DFT results

When Zr3Se2 in I4/mmm is calculated with rVV10, the elastic stiffness constant C33 is 52.65 GPa, the elastic stiffness constant C44 is 32.56 GPa and the Poisson's ratio ν_H in the Hill approximation is 0.219.
When the scandium rhodium silicide ScRhSi in P-62m, No. 189 is calculated with DFT-PBEsol, the elastic stiffness constant C33 is 220.5 GPa, the elastic stiffness constant C44 is 106.6 GPa, the Poisson's ratio ν_H in the Hill approximation is 0.274, the aggregate compressional wave velocity V_P is 6.687 km s⁻¹, the shear sound speed (polycrystalline) is 3.730 km s⁻¹ and the θ_D from the mean sound velocity is 497.4 K.
When intermetallic V5Pd in P4/mmm, No. 123 is calculated with DFT-PBEsol, the elastic stiffness constant C33 is 299.6 GPa, the elastic stiffness constant C44 is 22.33 GPa, the Poisson's ratio ν_H in the Hill approximation is 0.405, the aggregate compressional wave velocity V_P is 5.847 km s⁻¹, the shear sound speed (polycrystalline) is 2.341 km s⁻¹ and the θ_D from the mean sound velocity is 333.9 K.
We ran DFT-HSE06 on intermetallic Ir3ZnGa2 in P4/mmm, No. 123 and found that its elastic stiffness constant C33 is 374.1 GPa, its elastic stiffness constant C44 is 111.6 GPa, its Poisson's ratio ν_H in the Hill approximation is 0.302, its aggregate compressional wave velocity V_P is 4.961 km s⁻¹, its shear sound speed (polycrystalline) is 2.640 km s⁻¹ and its θ_D from the mean sound velocity is 367.2 K.
We ran DFT-PBEsol on SrCa2Au3 in P4/mmm and found that its elastic stiffness constant C33 is 77.05 GPa, its elastic stiffness constant C44 is 25.63 GPa, its Drude plasma energy ħω_p averaged over directions is 5.789 eV, its ab-plane unscreened plasma frequency is 5.994 eV, its bare c-axis plasma frequency ω_p,c is 5.356 eV and its directionally averaged resistivity–mean free path product is 10.65 10⁻¹⁶ Ω m².
When intermetallic CaScCo2Pb2 in P-3m1, No. 164 is calculated with DFT-HSE06, the elastic stiffness constant C33 is 88.91 GPa, the elastic stiffness constant C44 is 34.66 GPa, the Poisson's ratio ν_H in the Hill approximation is 0.263, the aggregate compressional wave velocity V_P is 3.826 km s⁻¹, the shear sound speed (polycrystalline) is 2.169 km s⁻¹ and the θ_D from the mean sound velocity is 261.0 K.
We ran DFT-PBEsol on In3P2As in P63mc and found that its elastic stiffness constant C33 is 123.2 GPa, its elastic stiffness constant C44 is 24.42 GPa, its Poisson's ratio ν_H in the Hill approximation is 0.295, its empirically estimated Vickers hardness is 4.495 GPa, its aggregate compressional wave velocity V_P is 4.494 km s⁻¹ and its shear sound speed (polycrystalline) is 2.423 km s⁻¹.
We ran DFT-PBEsol on Ti2Pt2Ni2InAl in P-4m2, No. 115 and found that its elastic stiffness constant C33 is 213.8 GPa, its elastic stiffness constant C44 is 74.74 GPa, its Poisson's ratio ν_H in the Hill approximation is 0.402, its aggregate compressional wave velocity V_P is 4.673 km s⁻¹, its shear sound speed (polycrystalline) is 1.895 km s⁻¹ and its θ_D from the mean sound velocity is 262.3 K.
We ran rev-vdW-DF2 on the yttrium gallium selenide YGaSe3 in R3m, No. 160 and found that its elastic stiffness constant C33 is 50.20 GPa, its elastic stiffness constant C44 is 17.17 GPa and its Poisson's ratio ν_H in the Hill approximation is 0.245.
We ran DFT-PBEsol on intermetallic Ti3NbPd2 in P4/mmm, No. 123 and found that its elastic stiffness constant C33 is 234.4 GPa, its elastic stiffness constant C44 is 53.49 GPa, its Drude plasma energy ħω_p averaged over directions is 4.378 eV, its ab-plane unscreened plasma frequency is 4.728 eV, its bare c-axis plasma frequency ω_p,c is 3.576 eV and its directionally averaged resistivity–mean free path product is 8.339 10⁻¹⁶ Ω m².
We ran DFT-PBEsol on the platinum zinc antimonide Pt3Zn2Sb in P-3m1, No. 164 and found that its elastic stiffness constant C33 is 129.7 GPa, its elastic stiffness constant C44 is 42.15 GPa, its Drude plasma energy ħω_p averaged over directions is 5.665 eV, its ab-plane unscreened plasma frequency is 5.702 eV, its bare c-axis plasma frequency ω_p,c is 5.591 eV and its directionally averaged resistivity–mean free path product is 12.49 10⁻¹⁶ Ω m².
We ran DFT-PBEsol on Ba2PI in P-3m1, No. 164 and found that its elastic stiffness constant C33 is 54.51 GPa, its elastic stiffness constant C44 is 13.91 GPa, its Poisson's ratio ν_H in the Hill approximation is 0.276, its aggregate compressional wave velocity V_P is 3.128 km s⁻¹, its shear sound speed (polycrystalline) is 1.741 km s⁻¹ and its θ_D from the mean sound velocity is 170.6 K.
We ran HSE12s on intermetallic Nb2V3Al in R-3m, No. 166 and found that its elastic stiffness constant C33 is 343.4 GPa, its elastic stiffness constant C44 is 85.68 GPa, its Poisson's ratio ν_H in the Hill approximation is 0.334, its aggregate compressional wave velocity V_P is 6.529 km s⁻¹, its shear sound speed (polycrystalline) is 3.259 km s⁻¹ and its θ_D from the mean sound velocity is 441.7 K.
We ran HSEsol on intermetallic La2ScAg3 in P4/mmm, No. 123 and found that its elastic stiffness constant C33 is 97.58 GPa, its elastic stiffness constant C44 is 28.86 GPa, its Poisson's ratio ν_H in the Hill approximation is 0.343, its aggregate compressional wave velocity V_P is 3.530 km s⁻¹, its shear sound speed (polycrystalline) is 1.726 km s⁻¹ and its θ_D from the mean sound velocity is 199.3 K.
We ran HSE06+D3(BJ) on RaIn2Br6 in R3 and found that its elastic stiffness constant C33 is 19.55 GPa, its elastic stiffness constant C44 is 4.71 GPa and its Poisson's ratio ν_H in the Hill approximation is 0.352.
We ran DFT-PBEsol on the sodium barium bismuth antimonide Na2Ba2BiSb in P-4m2, No. 115 and found that its elastic stiffness constant C33 is 39.44 GPa, its elastic stiffness constant C44 is 7.68 GPa, its Poisson's ratio ν_H in the Hill approximation is 0.318, its aggregate compressional wave velocity V_P is 2.820 km s⁻¹, its shear sound speed (polycrystalline) is 1.457 km s⁻¹ and its θ_D from the mean sound velocity is 141.1 K.